Hf2Ge (I4/mcm)
functional: DFT (LDA)
E_f: -0.73 eV atom⁻¹

K3BrCl2F6 (C2/m)
functional: DFT-HSE06
effective mass of electrons: 1.02 m_e

CaRuO4 (I4_1/a)
functional: MACE-MPA-0 (machine-learned potential)
E_f: -1.75 eV atom⁻¹

ZnIn2SiN4 (I-42m)
functional: SOGGA
volume: 12.6 Å³/atom

AgPtNiZn (I-4m2)
functional: DFT-HSE06
remark: doubtful: it includes the strain energy of another functional's geometry
E_f: -0.13 eV atom⁻¹

Sn3TeS3Se2 (Cm)
functional: DFT (LDA)
volume: 24.2 Å³/atom

Pt4SiGe3 (Pmm2)
functional: DFT-r2SCAN
DOS within ~0.2 eV of EF: 0.765 states/eV per atom

Hf3Ru2Pt (P4/mmm), lattice fixed to that of Hf3Ru2Ni
functional: DFT-r2SCAN
lowest q = 0 optical phonon frequency ν_opt (minus sign if imaginary): 66.99 cm⁻¹

InGaSe3 (Cc)
functional: DFT-r2SCAN
low-frequency dielectric constant: 11.0

TaTi2N3 (P6_3mc)
functional: DFT-r2SCAN
E_f: -1.32 eV atom⁻¹

AlTaO4 (P2/c)
functional: DFT-r2SCAN
crystal density: 7.483 g/cm^3
mean nearest-neighbour (NN) spacing: 1.898 Å
lattice constant a: 4.525 Å
unit cell dimension b: 5.458 Å
cell parameter along the c axis: 4.887 Å
conventional-cell β: 91.42 °
observed: AlTaO4 (alumotantite, Pbcn): density 7.47 g/cm³

LiAlTe2 (P-3m1)
functional: DFT-PBEsol
remark: without LO-TO splitting
highest phonon wavenumber at q = 0 (without LO–TO splitting): 347 cm⁻¹